| formula | symmetry | method | result |
|---|---|---|---|
| Al5LiO2N4 | P2/m, No. 10 | r²SCAN | mass per unit volume 3.07 g/cm³; ΔE vs. competing phases 22 meV/atom; energy of cohesion 5.75 eV per atom |
| Ga2Co3Mn3 | Pmmm, No. 47 | r²SCAN | G 58 GPa; Young's modulus (Y) 146 GPa |
| ZnAl2SnP4 | I-4 | SCAN | formation enthalpy -0.5 eV per atom |
| AmZnCsSe2S | Cmcm, No. 63 | r²SCAN | mass per unit volume 5.81 g/cm³; ΔE vs. competing phases -1 meV/atom; energy of cohesion 3.59 eV per atom |